| Crystal | Symmetry | System | Theory | Work function φ [eV] | measured |
|---|---|---|---|---|---|
| IrInBa2O6(110) slab | Fm-3m | outermost layer 2 O, subsurface Ba2InIrO2 | r2SCAN | 4.78 | - |
| Ti2Hf2N3(001) slab | C2/m | outermost layer Ti, subsurface N | r2SCAN | 3.48 | - |
| RuSeS(111) slab | P213 | outermost layer 3 S, subsurface Se | r2SCAN | 5.51 | - |
| Sc3Co2Si4 | C2/m | (100) surface, ending in Sc over Si | r2SCAN | 3.23 | - |
| PtNi3(001) slab | Pmmm | outermost layer Ni, subsurface Ni and Pt | r2SCAN | 4.11 | - |
| LaIr2Si2 | I4/mmm | (103) surface, ending in Ir over Si | r2SCAN | 3.82 | - |
| CuHf4P(100) slab | P4/mcc | outermost layer Cu, subsurface Hf | r2SCAN | 3.97 | - |
| ZnTi3C(100) slab | Pm-3m | outermost layer Ti2C, subsurface TiZn | r2SCAN | 4.32 | - |
| AgMnLa2As2O2(001) slab | P-4m2 | outermost layer As, subsurface MnAg | r2SCAN | 5.17 | - |
| NiEuSi2(001) slab | Cmcm | outermost layer NiEuSi2, subsurface NiEuSi2 | r2SCAN | 3.81 | - |
| Ag3La2Ca(100) slab | P4/mmm | outermost layer 3 Ag, subsurface CaLa2 | r2SCAN | 3.95 | - |
| Ru3Er2Ge5(110) slab | Ibam | outermost layer Ge, subsurface 2 Ru | r2SCAN | 4.62 | - |
| Ti3P-type La3Ge(001) slab | - | outermost layer La (out of LaGe), subsurface Ge | r2SCAN | 2.89 | - |
| Ru2PrP2(001) slab | I4/mmm | outermost layer Pr, subsurface P | r2SCAN | 2.84 | - |
| half-Heusler TiPtGe | F-43m | (100) surface, ending in TiGe over Pt | r2SCAN | 3.77 | - |
| SrCaGe2 | Pmc21 | (102) surface, ending in Ge over Sr | r2SCAN | 3.22 | - |
| InZn2Ca(101) slab | Pmma | outermost layer Ca, subsurface Zn | r2SCAN | 2.79 | - |
| Ir5Y2B4(010) slab | Fmmm | outermost layer half a layer of Y2Ir, subsurface 2 B | r2SCAN | 3.58 | - |
| In5NiCa(100) slab | P4/mmm | outermost layer CaNiIn2, subsurface 3 In | r2SCAN | 3.61 | - |
| Mn13Si3 | P4mm | (001) surface, ending in 4 Mn over Mn | r2SCAN | 4.12 | - |
| orthorhombic Ru2Ge3(100) slab | - | outermost layer half a layer of Ge, subsurface Ge and Ru | r2SCAN | 4.71 | - |
| Co4Si(101) slab | I4/m | outermost layer half a layer of Si, subsurface Co | r2SCAN | 4.72 | - |
| NaCl-type mercury telluride(210) slab | - | outermost layer half a layer of HgTe, subsurface HgTe | r2SCAN+rVV10 | 4.96 | HgTe (F-43m): work function 5.9 eV |
| InAuNd(11-21) slab | P-62m | outermost layer half a layer of AuIn, subsurface Nd | r2SCAN | 3.69 | - |
| InRh2La2(110) slab | P4/mbm | outermost layer Rh, subsurface La2Rh2 | r2SCAN | 3.48 | - |
| Ga2RuSc3(100) slab | P4/mmm | outermost layer half a layer of Sc, subsurface RuGa2 | r2SCAN | 3.04 | - |
| AuCaSi(101) slab | Imm2 | outermost layer half a layer of Ca, subsurface Ca and 2 Si | r2SCAN | 2.32 | - |
| In3Ni2Y3(10-10) slab | P-62m | outermost layer YIn, subsurface In | r2SCAN | 3.70 | - |
| half-Heusler MnNiSb | F-43m | (100) surface, ending in Ni over MnSb | r2SCAN | 3.86 | - |
| GaNi2O4(111) slab | Fd-3m | outermost layer Ni, subsurface Ga | r2SCAN | 2.80 | - |
| cubic Laves phase Rh2Pu(110) slab | - | outermost layer PuRh, subsurface Rh | r2SCAN | 3.22 | - |
| PtRhFe2(001) slab | P4/mmm | outermost layer 2 Fe, subsurface RhPt | r2SCAN | 4.44 | - |